First-principles data

zircon-type SmAsO4 by DFT-r2SCAN => shear modulus 52 GPa, Young's modulus 138 GPa
Mg3ZnSe4 (Pmn21), neutral missing Zn atom, Zn-rich regime by DFT-r2SCAN => formation energy 4.37 eV
Hf4AlC2 (Cmcm), (011) facet by DFT-PBEsol => surface energy 2.32 J/m2
Mg6TiO8 (Fm-3m) by the study of doping limits (r²SCAN, against HSE06's band edges) => n-type doping limit below the conduction-band bottom 0.399 eV, p-type doping limit above the valence-band top 2.41 eV